crystal	system	method	remark	effective correlation energy U_eff [eV]
N_O in a-InGaZnO4	at an O site with original bond lengths of 1.84 and 1.88 Å (Ga–O) and 2.03 Å (Zn–O)	HISS	a learned potential made the glass; not checked against measurements, and a related check on crystals missed; a single hole may be bound too weakly; one site in one model	0.30